## a 3-atom Pd cluster on monolayer MoS2, unreacted with the surface
DFT (PBEsol) results
remark: the same calculation in r2SCAN+rVV10 missed its lab check; the program warned about an electronic state
energy of the heaped or upright form less the flat-lying form: 1.68 eV

## a 4-atom Zn cluster on Ru(0001), unreacted with the surface
RPBE results
remark: the same calculation in r2SCAN+rVV10 missed its lab check; a larger cell may hold a lower, longer shape
energy of the heaped or upright form less the flat-lying form: 0.75 eV

## cluster of 5 Ti atoms on Ir(111), adsorbed without reacting with the surface
r2SCAN+rVV10 results
remark: this method missed its lab check
energy of the heaped or upright form less the flat-lying form: 2.56 eV

## a 6-atom Mg cluster on bare cubic TaN(100), distorted, unreacted with the surface
r2SCAN+rVV10 results
remark: this method missed its lab check; a larger cell may hold a lower, longer shape; the slab's magnetism may be an artefact; the heaped form may be barely stable, or a saddle; a soft, vacancy-free slab, unlike the real crystal
energy of the heaped or upright form less the flat-lying form: 1.15 eV

## Au_3 cluster on low-cristobalite SiO2(101) with 4.9 single silanol groups per square nanometre, adsorbed without reacting with the surface
rev-vdW-DF2 results
remark: the same calculation in r2SCAN+rVV10 missed its lab check; the flat form isn't level
energy of the heaped or upright form less the flat-lying form: -0.10 eV

## Co_4/m-HfO2(-111) (clean surface), adsorbed without reacting with the surface
DFT (PBEsol) results
remark: the same calculation in r2SCAN+rVV10 missed its lab check
energy of the heaped or upright form less the flat-lying form: -0.12 eV

## W_2/β-Si3N4(0001) (bare surface), adsorbed without reacting with the surface
rev-vdW-DF2 results
remark: the same calculation in r2SCAN+rVV10 missed its lab check; an atom lies within the surface; rests on an intact structure that is metastable against reacting with the surface; the surface is metastable, as it has a lower form; the flat form isn't level
energy of the heaped or upright form less the flat-lying form: -0.22 eV

## Cu_5 cluster on the clean GaN(10-10) surface, adsorbed without reacting with the surface
rev-vdW-DF2 results
remark: the same calculation in r2SCAN+rVV10 missed its lab check
energy of the heaped or upright form less the flat-lying form: 0.17 eV

## 3-atom Al cluster on CH3-terminated Si(111), with one CH3 per top-layer Si atom, adsorbed without reacting with the surface
DFT (PBEsol) results
remark: the same calculation in r2SCAN+rVV10 missed its lab check
energy of the heaped or upright form less the flat-lying form: -0.06 eV

## a 6-atom Re cluster on bare α-Al2O3(0001), unreacted with the surface
rev-vdW-DF2 results
remark: the same calculation in r2SCAN+rVV10 missed its lab check; the flat form isn't level
energy of the heaped or upright form less the flat-lying form: 0.61 eV

## Cu5 cluster adsorbed on monolayer WSe2, adsorbed without reacting with the surface
DFT (PBEsol) results
remark: the same calculation in r2SCAN+rVV10 missed its lab check; the flat form isn't level
energy of the heaped or upright form less the flat-lying form: 0.00 eV

## a 3-atom Cu cluster on Cu(111), unreacted with the surface
RPBE results
remark: the same calculation in r2SCAN+rVV10 missed its lab check
energy of the heaped or upright form less the flat-lying form: 0.71 eV